Simulation summary

## Ir$_{2}$YLa (001) surface (Pmmn)
PBE results
vacuum work function: 2.66 eV

## VMo (P4/nmm), (001) surface
PBE results
vacuum work function: 3.71 eV

## NiTbSi$_{2}$ (110) surface (Cmcm), spin-restricted
r²SCAN results
vacuum work function: 3.26 eV

## Ca3IrO (Pm-3m), (110) surface
r²SCAN results
vacuum work function: 2.67 eV

## Ni$_{2}$SrRaSi$_{2}$ (010) surface (Pcca), spin-restricted
r²SCAN results
vacuum work function: 1.69 eV

## AuYSi (10-12) surface (P6$_{3}$/mmc)
r²SCAN results
vacuum work function: 3.98 eV

## PbCu$_{2}$YP$_{2}$ (0001) surface (P-3m1)
r²SCAN results
vacuum work function: 3.18 eV

## AlNiAc (10-10) surface (P-62m), spin-restricted
r²SCAN results
vacuum work function: 2.35 eV

## NbRe (Pm-3m), (211) surface
PBE results
vacuum work function: 4.01 eV

## UPa$_{3}$ (110) surface (Pm-3m)
PBE results
vacuum work function: 3.27 eV

## Cu$_{2}$Ba (10-11) surface (P6/mmm)
PBE results
vacuum work function: 2.70 eV

## InMg$_{2}$ (10-10) surface (P-62m)
r²SCAN results
vacuum work function: 3.93 eV

## La4Pb (I4/m), (310) surface
r²SCAN+rVV10 results
vacuum work function: 3.03 eV

## IrSc$_{2}$ (001) surface (I4/mmm)
PBE results
vacuum work function: 3.69 eV

## NbFeSb (F-43m), (110) surface, no spin
r²SCAN+rVV10 results
vacuum work function: 4.20 eV

## NiLa$_{4}$N (201) surface (C2/m), spin-restricted
r²SCAN results
vacuum work function: 2.65 eV

## Heusler AlTaNi$_{2}$ (111) surface, spin-restricted
r²SCAN results
vacuum work function: 4.62 eV

## Pt$_{2}$ErSi$_{2}$ (112) surface (I4/mmm)
r²SCAN results
vacuum work function: 4.40 eV

## AcRhGe (Pnma), (101) surface
r²SCAN results
vacuum work function: 2.17 eV

## Pt2CuZn (P4/mmm), (111) surface
r²SCAN results
vacuum work function: 5.08 eV

## SnZr$_{3}$B (110) surface (Pm-3m)
r²SCAN+rVV10 results
vacuum work function: 2.72 eV

## Heusler SnCuRh$_{2}$ (110) surface (Fm-3m)
PBE results
vacuum work function: 4.68 eV

## PtP2 (Pnnm), (101) surface
r²SCAN results
vacuum work function: 5.30 eV

## TiSiSe (101) surface (Pnma)
r²SCAN+rVV10 results
vacuum work function: 4.13 eV

## Be$_{4}$NdKP$_{4}$ (01-12) surface (P-3m1)
r²SCAN results
vacuum work function: 3.74 eV

## Re$_{5}$Si$_{3}$ (101) surface (I4/mcm)
r²SCAN results
vacuum work function: 4.91 eV

## rock-salt thorium monoarsenide (100) surface
r²SCAN results
vacuum work function: 3.05 eV

## TlLa$_{2}$ (110) surface (I4/mmm)
PBE results
vacuum work function: 3.34 eV

## Cu$_{3}$Pd (110) surface (Fm-3m)
PBE results
vacuum work function: 4.75 eV

## PdNdSb (10-12) surface (P6$_{3}$/mmc)
r²SCAN results
vacuum work function: 3.46 eV

## hexagonal close-packed aluminium (0001) surface
r²SCAN results
vacuum work function: 4.05 eV
experimental value: Al (phase not stated): work function 4.3 eV (typical, very clean surface)

## LiSmCu2P2 (P-3m1), (01-12) surface
r²SCAN results
vacuum work function: 3.79 eV